DFT results

SbSBr (space group C2/m), at 8 GPa by DD-r²SCANH => calculated smallest direct gap 2.167 eV [lab value: SbSBr (Pnma) at ambient pressure: optical gap 2.2 eV (approximate, light absorption)]
ordered Zn$_{0.2}$Hg$_{0.8}$S$_{0.8}$Te$_{0.2}$ (space group I-4) by HSE06 hybrid DFT => calculated smallest direct gap 0.670 eV, hole mass (harmonic mean over directions) 0.164 m_e, shear modulus (Hill average) 19.36 GPa, Young's modulus (Hill average) 52.11 GPa, elastic constant C11 78.03 GPa, elastic constant C12 42.18 GPa
AgSO$_{4}$ (space group P-1) by HSE06 hybrid DFT (remark: doubtful) => calculated smallest direct gap 1.016 eV
ScSF (space group P4/nmm) by r²SCAN+D3(BJ)-ATM+SOC => calculated smallest direct gap 1.048 eV
PNO (space group Cc), +2% biaxial strain in the (001) plane by vdW-DF3-opt2 => calculated smallest direct gap 5.578 eV
MgZn$_{5}$S$_{3}$Se$_{3}$ (space group P3m1), (0001) plane strained biaxially by +2.4%, remaining dimensions unchanged by DFT (PBEsol) => calculated smallest direct gap 1.483 eV
C$_{2}$F$_{6}$O$_{3}$ (space group P-1) by DD-RSH-CAM => calculated smallest direct gap 13.22 eV
Cs$_{2}$HgGeSe$_{4}$ (space group I-42m) by HSE06 hybrid DFT => calculated smallest direct gap 2.601 eV
Zn$_{2}$SnTe$_{2}$Se$_{2}$ (space group P2), at 4 GPa by HISS => calculated smallest direct gap 0.871 eV
YAlF$_{6}$ (space group Fm-3m) by HSE06 hybrid DFT => calculated smallest direct gap 9.560 eV
NaBrF$_{2}$ (space group P6$_{3}$/mmc), at 4 GPa by r2SCAN meta-GGA => calculated smallest direct gap 1.629 eV
NbPtIn (space group F-43m) by HSE06 hybrid DFT => calculated smallest direct gap 1.041 eV, hole mass (harmonic mean over directions) 0.231 m_e